Simulation summary

Compound & Symmetry & Case & Theory & Result & experiment \\
\hline
orthorhombic Sn$_{3}$ZnO$_{4}$ & Pmm2 & under biaxial strain of +3% in the (001) plane & MACE-MPA-0+D3(BJ) (machine-learned potential) & V/N 18.5 Å^3/atom & - \\
D022 NbPd3 & I4/mmm & -1.2% biaxial strain in the (100) plane & DFT-r2SCAN & density of states within about 0.2 eV of the Fermi energy 0.450 states/eV per atom; ⟨v$_{F}$⟩ 4.761 10⁵ m/s; E$_{strain}$ 3.620 meV/atom; average in-plane stress (tensile positive) -3.189 GPa & - \\
rhombohedral Cs$_{2}$Tl$_{2}$I$_{3}$Cl$_{3}$ & R3m & - & DFT-PBEsol & V/N 39.9 Å^3/atom & - \\
orthorhombic Mg$_{2}$CdZn$_{2}$Te$_{5}$ & Imm2 & - & PET-MAD-S 1.6+D3(BJ) (machine-learned potential) & V/N 31.2 Å^3/atom & - \\
cubic zinc telluride & F$\bar{4}$3m & +3% strain applied along the [110] axis & PBE0@PBE & calculated lowest direct band-gap energy E$_{dir}$ 2.505 eV & unstrained ZnTe (cubic, F-43m): band gap = 2.28 eV (300 K, direct) \\
orthorhombic Bi$_{2}$Al$_{4}$O$_{9}$ & Pbam & - & DFT-PBEsol & calculated band gap 2.68 eV & - \\
Cs2K3NaO2Te & P-4m2 & - & DFT-r2SCAN & E$_{f}$ -1.14 eV per atom & - \\
orthorhombic TiTaNbN$_{3}$ & Pmm2 & -1% strain applied along the [001] axis & DFT-PBEsol & V/N 10.2 Å^3/atom & - \\
tetragonal Ba$_{3}$Bi$_{2}$O$_{6}$ & I4/mmm & - & MACE-MPA-0 (machine-learned potential) & E$_{f}$ -2.14 eV per atom & - \\
orthorhombic SnSi$_{2}$O$_{6}$ & C222 & - & HSE06@PBE & calculated band gap 5.15 eV & - \\
cubic Zr$_{4}$Co$_{4}$BiSb$_{3}$ & P$\bar{4}$3m & - & GW (G0W0@PBE) & calculated band gap 1.21 eV & - \\
Hf2TaTiO8 & P-4m2 & - & DFT-PBE & E$_{f}$ -3.00 eV per atom & - \\